First-principles data

We ran r²SCAN+rVV10 on La-doped wurtzite Al0.83Sc0.17N with La on 2.08% of cation sites (zero stress, single Al39Sc8LaN48 SQS, homogeneous polarization switching via the nonpolar h-BN-like phase) and found that its V/N_cation at the transition state is 21.17 Å3, its saddle-point c/a ratio is 1.281 and its computed energy gap (at the transition state) is 2.60 eV. We ran r²SCAN+rVV10 on polar orthorhombic (Pca21) Hf0.5Zr0.5O2 with Sr on 6.25% of the cation sites and compensating vacancies on 3.12% of the O sites ((111) film, equibiaxial strain 0%, one SQS realization, cell contents Hf15Zr15Sr2O62) and found that its volume/cation is 34.01 Å3, its mean anion polar displacement (fluorite reference) is 0.277 Å and its average in-plane normal stress, (σ1 + σ2)/2, tension positive is 0.0 GPa. We ran r²SCAN+rVV10 on antipolar Pbca-HfO2 with 3.12% of the host cations replaced by magnesium and 1.56% of the oxygen sites left vacant to compensate (fully relaxed, single Hf31MgO63 SQS) and found that its volume/cation is 32.89 Å3. We ran r²SCAN+rVV10 on germanium-doped ZrO2 in the polar Pca2_1 phase, Ge on 6.25% of cation sites (in-plane lattice fixed to the polar phase's (111) plane at +1% biaxial strain, most stable orientation of this phase, one Zr30Ge2O64 special quasirandom structure) and found that its volume/cation is 34.13 Å3 and its average in-plane normal stress, (σ1 + σ2)/2, tension positive is 2.3 GPa. When Na/Al co-substituted wurtzite ZnO with cation-site fractions of 8.33% Na and 8.33% Al (fully relaxed, single Zn40Na4Al4O48 SQS) is calculated with r²SCAN+rVV10, the volume/cation is 23.58 Å3, the axial ratio c/a is 1.605 and the internal parameter u averaged over the cell is 0.3819. When polar orthorhombic (Pca21) Hf0.5Zr0.5O2 with Sc on 6.25% of the cation sites and compensating vacancies on 1.56% of the O sites (clamped to the polar phase's (111) plane at -2% biaxial strain, in its own lowest orientation, one quasi-random Hf15Zr15Sc2O63 cell) is calculated with r²SCAN+rVV10, the volume/cation is 32.76 Å3 and the average in-plane normal stress, (σ1 + σ2)/2, tension positive is -8.1 GPa. When Gd- and Nb-codoped o-ZrO2 (Pca2₁), Gd at 3.12% and Nb at 3.12% of the cation sublattice (zero stress, single Zr30GdNbO64 SQS cell, homogeneous polarization switching with polar and spacer layers interchanged) is calculated with r²SCAN+rVV10 (remark: the band's highest image may be no saddle; another path to the same state is lower; 4f levels left out), the V/N_cation at the transition state is 36.68 Å3 and the computed energy gap (at the transition state) is 4.09 eV. We ran r²SCAN+rVV10 on ZrO2 (T phase, P42/nmc symmetry) (coherent with the (001) plane of the polar phase at -3% biaxial strain, in its own most stable orientation) and found that its volume/cation is 32.91 Å3 and its average in-plane normal stress, (σ1 + σ2)/2, tension positive is -8.6 GPa.